Task: estimate the AM05 result for La2PdNiBi2 in P-6m2 (lattice fixed to that of La2PdNiSb2).
Answer: density of electronic states g(E) within roughly 0.2 eV on either side of the Fermi level 0.602 states/eV per atom

Q: What does DFT-LDA give for HfNbN in P4/nmm?
A: The density of electronic states g(E) within roughly 0.2 eV on either side of the Fermi level is 0.497 states/eV per atom.

Q: What does PBEsol+SOC give for FePt3Cd2 in P4/mmm?
A: The density of electronic states g(E) within roughly 0.2 eV on either side of the Fermi level is 0.578 states/eV per atom, the maximum local spin moment is 3.033 Bohr magnetons and the maximum absolute site-resolved orbital moment m_orb is 0.071 Bohr magnetons.

Task: estimate the rSCAN result for YS in F-43m.
Answer: density of electronic states g(E) within roughly 0.2 eV on either side of the Fermi level 0.503 states/eV per atom and average Fermi velocity 5.767 10⁵ m/s

Task: estimate the DFT (PBEsol) result for Ag2CuAl4 in R-3m (lattice fixed to that of Ni2CuAl4).
Answer: density of electronic states g(E) within roughly 0.2 eV on either side of the Fermi level 0.156 states/eV per atom

Task: estimate the DFT (PBEsol) result for TiCo5 in F-43m.
Answer: density of electronic states g(E) within roughly 0.2 eV on either side of the Fermi level 1.260 states/eV per atom, near-E_F spin polarization -66.27 %, maximum local spin moment 1.657 Bohr magnetons, magnetocrystalline anisotropy energy (positive for an easy axis) 0.000 meV atom⁻¹, uniaxial magnetocrystalline anisotropy constant K_u (positive for easy axis) 0.000 MJ/m³ and M_orb for the most magnetic atomic species 0.064 Bohr magnetons

Task: estimate the PBEsol+SOC result for TaTiMoPd in P4mm (shear strain of +3% between the [100] and [001] directions).
Answer: density of electronic states g(E) within roughly 0.2 eV on either side of the Fermi level 0.804 states/eV per atom and average Fermi velocity 3.238 10⁵ m/s

Task: estimate the DFT (PBEsol) result for Pd5Ag4 in C2/m.
Answer: density of electronic states g(E) within roughly 0.2 eV on either side of the Fermi level 0.723 states/eV per atom

Task: estimate the LAK result for BaPtIrGa2 in I-4m2.
Answer: density of electronic states g(E) within roughly 0.2 eV on either side of the Fermi level 0.369 states/eV per atom

Q: What does PBEsol+SOC give for WMn2In in P4/mmm?
A: The density of electronic states g(E) within roughly 0.2 eV on either side of the Fermi level is 0.922 states/eV per atom, the maximum local spin moment is 0.488 Bohr magnetons and the maximum absolute site-resolved orbital moment m_orb is 0.022 Bohr magnetons.

Q: What does SCAN give for Na4SrCS in P-6m2?
A: The density of electronic states g(E) within roughly 0.2 eV on either side of the Fermi level is 0.194 states/eV per atom.

Task: estimate the DFT (PBEsol) result for PdNi2B in Cmcm (+1% (001) biaxial strain).
Answer: density of electronic states g(E) within roughly 0.2 eV on either side of the Fermi level 0.646 states/eV per atom, E(ε) − E(0) 1.428 meV atom⁻¹ and average in-plane stress (tensile positive) 2.181 GPa